Simulation summary

[DFT-HSE06] triclinic RbMoO3(OH) (P1, no. 1): calculated least direct gap = 4.90 eV
[DFT-r2SCAN] monoclinic IrSb2 (P21/c, no. 14): calculated least direct gap = 0.82 eV
[DFT-HSE06] rhombohedral LuAlF6 (R-3, no. 148): calculated least direct gap = 10.14 eV
[DFT-HSE06] orthorhombic BiGaO3 (Cmcm, no. 63): calculated least direct gap = 3.63 eV, density = 8.00 g/cm³, energy above competing phases = 365 meV/atom